First-principles data

## In2Ga2P3As (R3m), +1.5% uniaxial strain along [0001]
rSCAN results
electron effective mass: 0.07 m₀

## theta-Al2O3 (C2/m), +4.5% [010] uniaxial strain
DFT-PBE results
electron effective mass: 0.36 m₀

## 2H-WSe2 (P63/mmc), +0.75% biaxial strain in the (0001) plane
DFT (r2SCAN) results
electron effective mass: 0.51 m₀

## Sc2Se2Te (R3m)
MS2 results
electron effective mass: 0.45 m₀

## CaCdS2O8 (Amm2), ε = +2.4% along [100], all other strain components zero
DFT (LDA) results
electron effective mass: 0.53 m₀

## In2GaAlO6 (P-6m2), -0.8% [0001] uniaxial strain
DFT-PBE results
electron effective mass: 0.22 m₀

## Li4AgBr5 (I4/mmm)
DFT-PBEsol results
electron effective mass: 0.38 m₀

## MgZn5Se3Te3 (P3m1), under +1.12% shear between [11-20] and [0001]
vdW-DF-cx results
remark: doubtful: the differences between the cells may be largely numerical noise or rounding
electron effective mass: 0.12 m₀